compound	space group	functional	remark	calculated optical gap by G0W0 and the Bethe-Salpeter equation [eV]	measured
RhSn12Ge2TaO32	Fmmm, no. 69	G0W0 with the Wannier-Mott model (from r²SCAN)	with the binding by the Wannier-Mott model	1.81	-
NaCl-type zinc sulphide	-	G0W0 with the Wannier-Mott model (from r²SCAN)	estimated for the indirect exciton, with the direct one at 3.48 eV, and with the binding by the Wannier-Mott model	0.85	ZnS (phase not stated): band gap = 3.6 eV (bulk)